HISS predicts that an O-vacancy–H complex near the interface of SiO2 on the basal polar faces of 4H-SiC (0.7 Å from interface 2 on the amorphous SiO2 side, C-face (000-1) 4H-SiC/SiO2 interface) (remark: one site in one model; shallow levels aren't counted) has a stable charge with the Fermi level at the VBM of 4H-SiC of 1 e and a stable charge with the Fermi level at the CBM of 4H-SiC of -1 e.